With r2SCAN ΔSCF on r2SCAN+rVV10 geometries, we obtain for a Nb atom (bonded to 5 Cl, and to Ni of the surface) of intact adsorbed NbCl5 on pristine NiAl(110) (θ = 1.08 nm⁻²) (remark: not checked against measurements; about the mean of a spin-split line; less sure for a transition metal in a compound) a XPS chemical shift of Nb 3d5/2 vs. Nb bonded to 5 Cl in NbCl5(g) (adsorbate-free surface work function added) of -5.89 eV, a niobium 3d5/2 chemical shift (initial-state part, relative to niobium bonded to 5 Cl in NbCl5 vapour, after adding the work function of the surface without adsorbates) of -2.31 eV and a final-state (FS) term of the Nb 3d5/2 CLS (ref. Nb bound to 5 Cl in NbCl5 gas, adsorbate-free surface WF added) of -3.58 eV.